r2SCAN+rVV10 with HSE06 band edges predicts that an AlN(10-10)/Sr4As2O(001) stack has a valence offset (film less substrate) of -1.37 eV and a conduction offset (film less substrate) of 2.53 eV.
r2SCAN+rVV10 with HSE06 band edges predicts that a CsBr(100)/InP(100) stack, fit 2 has a valence offset (film less substrate) of -1.82 eV and a conduction offset (film less substrate) of 2.36 eV.
r2SCAN+rVV10 with HSE06 band edges predicts that a Xe(111)/hexagonal Si3N4(0001) stack, fit 2 has a valence offset (film less substrate) of -2.38 eV and a conduction offset (film less substrate) of -1.20 eV.
r2SCAN+rVV10 with HSE06 band edges gives a La2O2Se(0001)/GaAs(111)A stack, fit 2 a valence offset (film less substrate) of -1.84 eV and a conduction offset (film less substrate) of 0.116 eV.
r2SCAN+rVV10 with HSE06 band edges predicts that a TiO2(101) (I41/amd)/Ba3SiO5(110) stack has a valence offset (film less substrate) of -0.900 eV and a conduction offset (film less substrate) of -2.25 eV.
r2SCAN+rVV10 with HSE06 band edges predicts that a PrSF(001)/BAs(110) stack (remark: 4f levels left out) has a valence offset (film less substrate) of -2.16 eV and a conduction offset (film less substrate) of -1.83 eV.
r2SCAN+rVV10 with HSE06 band edges gives a LiC(112)/monoclinic Ga2O3(100) stack a valence offset (film less substrate) of 0.618 eV and a conduction offset (film less substrate) of 1.09 eV.
r2SCAN+rVV10 with HSE06 band edges gives a CuRhO2(01-12)/ZnAl2Te4(001) stack, fit 3 a valence offset (film less substrate) of -0.421 eV and a conduction offset (film less substrate) of -0.326 eV.
r2SCAN+rVV10 with HSE06 band edges predicts that a BeO(11-20)/SnO2(100) stack, fit 2 has a valence offset (film less substrate) of -0.170 eV and a conduction offset (film less substrate) of 6.57 eV.
r2SCAN+rVV10 with HSE06 band edges predicts that a RbI(100)/CaWO4(001) stack has a valence offset (film less substrate) of 2.07 eV and a conduction offset (film less substrate) of 1.09 eV.
r2SCAN+rVV10 with HSE06 band edges gives a trigonal La2O3(0001)/CuBS2(110) stack a valence offset (film less substrate) of -1.39 eV and a conduction offset (film less substrate) of 1.15 eV.
r2SCAN+rVV10 with HSE06 band edges gives an InNbO4(010)/Ta2O5(111) stack a valence offset (film less substrate) of -0.275 eV and a conduction offset (film less substrate) of -0.0929 eV.